DFT results

When CuNa2AsS4 (No. 82) is calculated with r2SCAN meta-GGA, the electron DOS effective mass is 3.3 mₑ, the conduction band effective density of states Nc at 300 K is 1.5e+20 cm⁻³, the energy difference between the first and second conduction bands is 1.35 eV, the effective hole mass is 3.5 mₑ, the hole density-of-states effective mass is 4.0 mₑ and the effective density of states in the valence band at 300 K is 2e+20 cm⁻³. We ran r2SCAN+U on MnPb5Sb2O11 (No. 63) and found that its electron DOS effective mass is 0.28 mₑ, its conduction band effective density of states Nc at 300 K is 3.8e+18 cm⁻³, its energy distance to the next-lowest conduction band with the same spin orientation is 1.33 eV, its effective hole mass is 9.7 mₑ, its hole density-of-states effective mass is 8.3 mₑ and its effective density of states in the valence band at 300 K is 6e+20 cm⁻³. When KMgSb (P4/nmm) is calculated with r2SCAN+rVV10, the electron DOS effective mass is 0.41 mₑ, the conduction band effective density of states Nc at 300 K is 6.6e+18 cm⁻³, the energy difference between the first and second conduction bands is 0.21 eV, the effective hole mass is 0.62 mₑ, the hole density-of-states effective mass is 3.5 mₑ and the effective density of states in the valence band at 300 K is 1.7e+20 cm⁻³. When SmNdO2Cl2 (No. 99) is calculated with r2SCAN meta-GGA, the electron DOS effective mass is 0.53 mₑ, the conduction band effective density of states Nc at 300 K is 9.6e+18 cm⁻³, the energy difference between the first and second conduction bands is 0.40 eV, the effective hole mass is 2.2 mₑ, the hole density-of-states effective mass is 10 mₑ and the effective density of states in the valence band at 300 K is 8.2e+20 cm⁻³. When PtK5O2Te (No. 123) is calculated with r2SCAN+rVV10, the electron DOS effective mass is 17 mₑ, the conduction band effective density of states Nc at 300 K is 1.8e+21 cm⁻³, the energy distance to the next-lowest conduction band with the same spin orientation is 0.32 eV, the effective hole mass is 12 mₑ, the hole density-of-states effective mass is 7.4 mₑ and the effective density of states in the valence band at 300 K is 5e+20 cm⁻³. We ran r2SCAN meta-GGA on ZnCu2Sr2O2Se2 (No. 139) and found that its electron DOS effective mass is 0.18 mₑ, its conduction band effective density of states Nc at 300 K is 2e+18 cm⁻³, its energy difference between the first and second conduction bands is 1.50 eV, its effective hole mass is 1.1 mₑ, its hole density-of-states effective mass is 3.3 mₑ and its effective density of states in the valence band at 300 K is 1.5e+20 cm⁻³. When C8H8N2O2 (No. 2) is calculated with r2SCAN+rVV10, the electron DOS effective mass is 7.9 mₑ, the conduction band effective density of states Nc at 300 K is 5.5e+20 cm⁻³, the energy difference between the first and second conduction bands is 0.06 eV, the effective hole mass is 17 mₑ, the hole density-of-states effective mass is 18 mₑ and the effective density of states in the valence band at 300 K is 1.9e+21 cm⁻³. We ran r2SCAN+rVV10 on K2TlCdCl5 (Immm) and found that its electron DOS effective mass is 2.4 mₑ, its conduction band effective density of states Nc at 300 K is 9.1e+19 cm⁻³, its energy difference between the first and second conduction bands is 0.25 eV, its effective hole mass is 1.6 mₑ, its hole density-of-states effective mass is 8.0 mₑ and its effective density of states in the valence band at 300 K is 5.7e+20 cm⁻³. When Li2RbBN2 (No. 139) is calculated with r2SCAN meta-GGA, the electron DOS effective mass is 0.51 mₑ, the conduction band effective density of states Nc at 300 K is 9.1e+18 cm⁻³, the energy difference between the first and second conduction bands is 0.06 eV, the effective hole mass is 1.4 mₑ, the hole density-of-states effective mass is 3.1 mₑ and the effective density of states in the valence band at 300 K is 1.4e+20 cm⁻³. We ran r2SCAN+rVV10 on PuTl2I2Br4 (No. 71) and found that its electron DOS effective mass is 8.6 mₑ, its conduction band effective density of states Nc at 300 K is 6.3e+20 cm⁻³, its energy distance to the next-lowest conduction band with the same spin orientation is 0.14 eV, its effective hole mass is 3.9 mₑ, its hole density-of-states effective mass is 3.7 mₑ and its effective density of states in the valence band at 300 K is 1.8e+20 cm⁻³. We ran r2SCAN+rVV10 on C10H14Br2Ru (No. 2) and found that its electron DOS effective mass is 5.5 mₑ, its conduction band effective density of states Nc at 300 K is 3.2e+20 cm⁻³, its energy difference between the first and second conduction bands is 0.05 eV, its effective hole mass is 18 mₑ, its hole density-of-states effective mass is 9.5 mₑ and its effective density of states in the valence band at 300 K is 7.4e+20 cm⁻³. We ran r2SCAN meta-GGA on TiBi2O5 (No. 63) and found that its electron DOS effective mass is 0.96 mₑ, its conduction band effective density of states Nc at 300 K is 2.4e+19 cm⁻³, its energy difference between the first and second conduction bands is 0.81 eV, its effective hole mass is 1.1 mₑ, its hole density-of-states effective mass is 1.7 mₑ and its effective density of states in the valence band at 300 K is 5.4e+19 cm⁻³. When C16H20MnN6O8 (No. 2) is calculated with r2SCAN+rVV10, the electron DOS effective mass is 2.8 mₑ, the conduction band effective density of states Nc at 300 K is 1.2e+20 cm⁻³, the energy distance to the next-lowest conduction band with the same spin orientation is 0.34 eV, the absolute energy difference between the majority- and minority-spin conduction band edges is 0.02 eV, the hole density-of-states effective mass is 15 mₑ and the effective density of states in the valence band at 300 K is 1.4e+21 cm⁻³. We ran r2SCAN meta-GGA on Er2Ti2O5S2 (I4/mmm) and found that its electron DOS effective mass is 2.1 mₑ, its conduction band effective density of states Nc at 300 K is 7.7e+19 cm⁻³, its energy difference between the first and second conduction bands is 0.02 eV, its effective hole mass is 0.79 mₑ, its hole density-of-states effective mass is 2.5 mₑ and its effective density of states in the valence band at 300 K is 9.8e+19 cm⁻³. We ran r2SCAN+rVV10 on NpHgS2 (No. 164) and found that its electron DOS effective mass is 5.8 mₑ, its conduction band effective density of states Nc at 300 K is 3.5e+20 cm⁻³, its energy distance to the next-lowest conduction band with the same spin orientation is 0.00 eV, its absolute energy difference between the majority- and minority-spin conduction band edges is 0.87 eV, its effective hole mass is 0.57 mₑ and its hole density-of-states effective mass is 1.5 mₑ. When Y6MgSi2S14 (P3) is calculated with r2SCAN meta-GGA, the electron DOS effective mass is 1.4 mₑ, the conduction band effective density of states Nc at 300 K is 4.1e+19 cm⁻³, the energy difference between the first and second conduction bands is 0.42 eV, the effective hole mass is 2.4 mₑ, the hole density-of-states effective mass is 4.1 mₑ and the effective density of states in the valence band at 300 K is 2e+20 cm⁻³. We ran r2SCAN+U on Ni3(PO4)2 (P21/c) and found that its electron DOS effective mass is 22 mₑ, its conduction band effective density of states Nc at 300 K is 2.6e+21 cm⁻³, its energy distance to the next-lowest conduction band with the same spin orientation is 0.02 eV, its effective hole mass is 11 mₑ, its hole density-of-states effective mass is 9.3 mₑ and its effective density of states in the valence band at 300 K is 7.2e+20 cm⁻³. We ran r2SCAN+U+rVV10 on InMnMgCl5 (No. 15) and found that its electron DOS effective mass is 3.9 mₑ, its conduction band effective density of states Nc at 300 K is 1.9e+20 cm⁻³, its energy distance to the next-lowest conduction band with the same spin orientation is 0.00 eV, its effective hole mass is 1.5 mₑ, its hole density-of-states effective mass is 1.8 mₑ and its effective density of states in the valence band at 300 K is 6.3e+19 cm⁻³. We ran r2SCAN+rVV10 on Mg2AtBr3 (No. 164) and found that its electron DOS effective mass is 0.26 mₑ, its conduction band effective density of states Nc at 300 K is 3.4e+18 cm⁻³, its energy difference between the first and second conduction bands is 0.66 eV, its effective hole mass is 1.5 mₑ, its hole density-of-states effective mass is 6.2 mₑ and its effective density of states in the valence band at 300 K is 3.9e+20 cm⁻³. We ran r2SCAN+rVV10 on CuAg4Cl5 (No. 160) and found that its electron DOS effective mass is 0.31 mₑ, its conduction band effective density of states Nc at 300 K is 4.3e+18 cm⁻³, its energy difference between the first and second conduction bands is 0.86 eV, its effective hole mass is 3.1 mₑ, its hole density-of-states effective mass is 4.4 mₑ and its effective density of states in the valence band at 300 K is 2.3e+20 cm⁻³. We ran r2SCAN meta-GGA on Mg2CsP3O10 (No. 60) and found that its electron DOS effective mass is 0.50 mₑ, its conduction band effective density of states Nc at 300 K is 9e+18 cm⁻³, its energy difference between the first and second conduction bands is 0.85 eV, its effective hole mass is 7.3 mₑ, its hole density-of-states effective mass is 6.1 mₑ and its effective density of states in the valence band at 300 K is 3.8e+20 cm⁻³. When CePbRb2Se4 (No. 10) is calculated with r2SCAN+rVV10, the electron DOS effective mass is 23 mₑ, the conduction band effective density of states Nc at 300 K is 2.7e+21 cm⁻³, the energy difference between the first and second conduction bands is 0.00 eV, the effective hole mass is 0.99 mₑ, the hole density-of-states effective mass is 1.2 mₑ and the effective density of states in the valence band at 300 K is 3.5e+19 cm⁻³. When Li6Te2S (I4/mmm) is calculated with r2SCAN meta-GGA, the electron DOS effective mass is 0.72 mₑ, the conduction band effective density of states Nc at 300 K is 1.5e+19 cm⁻³, the energy difference between the first and second conduction bands is 0.62 eV, the effective hole mass is 0.73 mₑ, the hole density-of-states effective mass is 2.5 mₑ and the effective density of states in the valence band at 300 K is 1e+20 cm⁻³. When CuLi5S3 (No. 15) is calculated with r2SCAN meta-GGA, the electron DOS effective mass is 0.50 mₑ, the conduction band effective density of states Nc at 300 K is 8.8e+18 cm⁻³, the energy difference between the first and second conduction bands is 0.00 eV, the effective hole mass is 1.3 mₑ, the hole density-of-states effective mass is 2.4 mₑ and the effective density of states in the valence band at 300 K is 9.5e+19 cm⁻³.